Calculated properties

Calculations on Fe2NBr (No. 33) with r²SCAN+rVV10 yield a volume per atom of 16.5 Å^3/atom.

With r²SCAN+rVV10, we obtain for MnVO7S (No. 4) a volume per atom of 13.7 Å^3/atom.

Calculations on BiMnSe2I (C2/m) with r²SCAN+rVV10 yield a current spin polarization along the optimal direction of 0.0 %, a maximal altermagnetic spin-splitting energy of 0.00 eV and a mean altermagnetic spin-splitting energy ⟨ΔE⟩ of 0.000 eV.

With r2SCAN, we obtain for HfRb2OF4 (No. 12) an optical dielectric constant calculated with r2SCAN of 2.39.